Simulation summary

r2SCAN+rVV10 run on Sr2ZrTiS6 (#14) finished: ΔEf = -2.00 eV per atom
r2SCAN+rVV10 run on ilmenite-type NiMnO3 (#148) finished: ΔEf = -1.81 eV per atom
DFT (PBEsol) run on Ni5Pt3 (#156) finished: ΔEf = -0.03 eV per atom
DFT (r2SCAN) run on Ba8Hf6O19 (P4/mmm) finished: ΔEf = -3.46 eV per atom
DFT (r2SCAN) run on Tl2Sc2Hf2N3 (#164), no spin finished: ΔEf = -1.31 eV per atom
HSE06+D3 run on AgRe8Te8Se8Cl31 (#1) finished: ΔEf = -0.64 eV per atom
r2SCAN+rVV10 run on wurtzite mercuric sulfide finished: ΔEf = -0.20 eV per atom [experimental value: HgS (P3121): formation enthalpy -58.2 kJ/mol (298 K, red form)]
OFR2 run on Fe2MnSi (Fm-3m) finished: ΔEf = -0.34 eV per atom
r2SCAN+rVV10 run on Mg2MnN2 (#73) finished: ΔEf = -0.81 eV per atom
DFT (r2SCAN) run on Au4AlO2 (#166) finished: ΔEf = -1.16 eV per atom
r2SCAN+rVV10 run on Cd4S3Cl2 (#119) finished: ΔEf = -0.96 eV per atom
r2SCAN+rVV10 run on Ti5W2O16 (#12) finished: ΔEf = -2.97 eV per atom
r2SCAN+rVV10 run on Ba2Sb (#139) finished: ΔEf = -1.10 eV per atom
r2SCAN+rVV10 run on Sn4TeBr6 (#146) finished: ΔEf = -0.65 eV per atom
r2SCAN+rVV10 run on Li2SnTe3 (#12) finished: ΔEf = -0.62 eV per atom
hybrid DFT (HSE06) run on Pb3HfO8 (P2/c) finished: ΔEf = -1.45 eV per atom